According to rev-vdW-DF2, the band of the O-H stretch of OH bonded to two Zr (the higher in wavenumber of 2 such; one mode per cell) at the reacting site after the step O-H* + HfCl4 → O-HfCl3* + HCl on hydroxylated monoclinic ZrO2(-111), with 4.5 bridging OH per nm² (1.3 nm² cell) (remark: the product may have lower forms) has a mean internuclear distance r of the bonds taking part in the stretch of 0.975 angstrom.
At the HSEsol level, Zn substituting for Ge in rutile germania in P4_2/mnm, #136 (global-minimum configuration found for each charge state) (remark: not checked against measurements) shows a charge-state -2 relaxation volume, Fermi level pinned to the valence band edge of 7.6 Å^3, an Ω_rel for q = -2 with E_F at the conduction-band minimum of -9.1 Å^3, a strain derivative of the defect formation energy, dE_f/dε, for biaxial tension in the (001) plane, q = -2, E_F at the VBM of -159 meV/% and a rate of change of formation energy with axial tensile strain, stress applied along [100] only, charge -2, electron chemical potential at the valence band maximum of -41 meV/%.
According to PBEsol on HSE06 geometries, a pair made of the Zn vacancy and Cu substituting for Zn in zincite (zinc oxide) (charge +1, spin 2, about C1 symmetry, nucleus: O with 1 Cu at 1.90 Å and 3 Zn at 2.01 to 2.03 Å, 1.9 Å from the atom with the most spin, mean of 2 alike) (remark: the ground state is unsure; sensitive to the k-mesh) has a ¹⁷O A_iso of -6.47 MHz, a uniaxial hyperfine constant b of the oxygen-17 nucleus (A∥ = a + 2b) of -4.94 MHz, a ¹⁷O C_Q of -2.05 MHz and a Voronoi atomic spin population ρ of 0.184 electrons.
At the PBE0-D3(BJ) level, the gas-phase reaction Al(CH3CH(CH2)CH3)3 → Al(CH3CH(CH2)CH3)2(CH3) + CH3CHCH2 shows a TS imaginary mode frequency (absolute value) of 453 cm-1, a carbon–carbon distance in the transition structure (bond being broken) of 2.134 angstrom, a TS Al···C distance (bond cleavage) of 2.027 angstrom and an Al···C distance in the TS geometry (bond making) of 2.156 angstrom.